Computed values

We ran rVV10 on C$_4$H$_3$RuO$_4$P [Cc] and found that its calculated energy gap is 2.85 eV.